Calculated properties

When the (110) surface of V2WFe in Fm-3m (10.4 Å film) is calculated with r²SCAN+rVV10 (remark: doubtful), the net magnetic moment is 0.17 μB per atom.
We ran DFT-HSE06 on an Al₅CoCuPt(110) slab in P4mm (10.0 Å thin film) and found that its net magnetic moment is 0.13 μB per atom.
We ran DFT-PBEsol on a (11-20) film of PtNiO2 (about 7 Å thick (on the ordered crystal's own axes), with Co for the outermost Ni) and found that its net magnetic moment is 0.17 μB per atom.
We ran DFT-r2SCAN on a Co₃Fe₂Mn(010) slab in Cmmm (6.0 Å thin film) and found that its net magnetic moment is 2.42 μB per atom.
We ran DFT-PBEsol on the (101̄1) surface of Gadox (gadolinium oxysulfide) (5.9 Å thin film) and found that its net magnetic moment is 2.80 μB per atom.
We ran DFT-HSE06 on a Cr₂O₆Te(001) slab in P4₂/mnm (13.7 Å thin film) (remark: doubtful: the cell's symmetry or starting geometry may have kept it from a lower structure) and found that its net magnetic moment is 0.52 μB per atom.
We ran r²SCAN+D3(BJ)-ATM on copper(II) tetracyanoborate (CuB₂C₈N₈) in C2/m and found that its net magnetic moment is 0.05 μB per atom.
We ran DFT-HSE06 on a CoFeNi(001) slab in Pnma (14.9 Å thin film) and found that its net magnetic moment is 1.89 μB per atom.
When an α-gadolinium sesquisulfide(001) slab (7.5 Å thin film) is calculated with HSE12, the net magnetic moment is 2.80 μB per atom.
We ran DFT-r2SCAN on a CoFeSi₂Sr(100) slab in I4̄m2 (11.9 Å thin film) (remark: doubtful) and found that its net magnetic moment is 0.35 μB per atom.
When a film with its surfaces parallel to the (101) planes of RuTi₃Zn₂ (thickness ≈ 9 Å, indexed as {310} in the underlying cubic cell, Zr substituted for the outermost Ti) is calculated with DFT-PBEsol, the net magnetic moment is 0.04 μB per atom.
When Se₈SnV₃ in P3̄m1 is calculated with r²SCAN+D3(BJ), the net magnetic moment is 0.27 μB per atom.
We ran DFT-HSE06 on CmCl3 in P63/m and found that its net magnetic moment is 1.75 μB per atom.
We ran r²SCAN+rVV10 on an Ag₂CrF₈Ga(010) slab in Cmmm (11.4 Å thin film) and found that its net magnetic moment is 0.25 μB per atom.
When La3MnGa3Ge2 in P-62m is calculated with DFT-PBEsol (remark: not the ground state), the net magnetic moment is 0.30 μB per atom.
When Fe₃MnNi₂Pt₆ in C2/m is calculated with HLE17 (remark: not the ground state), the net magnetic moment is 1.43 μB per atom.
We ran DFT (LDA) on a FeMo₂Ta₃(101) slab in P4/mmm (9.0 Å thin film) and found that its net magnetic moment is 0.09 μB per atom.
We ran vdW-DF2 on Cl₆Cs₂NaTi in Fm3̄m and found that its net magnetic moment is 0.10 μB per atom.
We ran BEEF-vdW on the (112̄0) surface of chromium gallium carbide (Cr₂GaC) in R3m (8.5 Å thin film) and found that its net magnetic moment is 0.39 μB per atom.
When Fe₆N₂NiPt in Fm3̄m is calculated with PBEsol+SOC, the net magnetic moment is 1.60 μB per atom.
We ran DFT-HSE06 on the (010) surface of RuNi5 in Pmmn (7.5 Å film) and found that its net magnetic moment is 1.06 μB per atom.
When Fe₄Pd₂Pt₃ in C2/m is calculated with r²SCAN+SOC, the net magnetic moment is 1.62 μB per atom.
When a BiNPr₂(100) slab in P4/nmm (4.6 Å thin film) is calculated with DFT-PBEsol, the net magnetic moment is 1.00 μB per atom.
When copper stannate (CuSnO₃) in R3̄ is calculated with DFT-r2SCAN, the net magnetic moment is 0.20 μB per atom.
When a film with its surfaces parallel to the (100) planes of dititanium carbide (Ti₂C) (ca. 10 Å thick, outermost titanium exchanged for zirconium) is calculated with DFT-r2SCAN, the net magnetic moment is 0.12 μB per atom.
We ran DFT-HSE06 on a CaMnSb₂(100) slab in P4/nmm (4.3 Å thin film) (remark: not the ground state) and found that its net magnetic moment is 1.22 μB per atom.
We ran DFT-PBEsol on the (100) surface of ScFe4As2 in P42/mnm (10.4 Å film) and found that its net magnetic moment is 0.82 μB per atom.
When the (101) surface of BaGd2PdO5 in P4/mbm (8.7 Å film) is calculated with DFT-PBEsol, the net magnetic moment is 1.56 μB per atom.
When chromia (Cr₂O₃) in Immm is calculated with DFT-HSE06 (remark: not the ground state), the net magnetic moment is 1.20 μB per atom.
We ran DFT-r2SCAN on a film with its surfaces parallel to the (110) planes of Cl₆Cs₂FeLi (ca. 14 Å thick, outermost chlorine exchanged for bromine) and found that its net magnetic moment is 0.50 μB per atom.
When the (010) surface of La3Co2Ni4 in C2/m (5.9 Å film) is calculated with r²SCAN+rVV10, the net magnetic moment is 0.43 μB per atom.
We ran r²SCAN+rVV10 on a Co₂PtRh(100) slab in I4̄m2 (3.7 Å thin film) and found that its net magnetic moment is 1.49 μB per atom.